Simulation summary

## non-crystalline Al2O3 carrying 7.2 OH per nm² of surface, Cl atom (bonded to Al of the surface) of reacted SiHCl3 (split into Cl2H2OSi (with OH from the slab, with no bond to the surface) and Cl (on Al)), coverage 0.90 per nm²
r²SCAN+rVV10 results
remark: one small patch, and a learned potential made the glass; the surface is metastable, as it has a lower form; other products may be lower
Cl–Al(surf) bond length: 2.16 Å
height above the topmost non-hydrogen atom of the adsorbate-free surface: 0.3 Å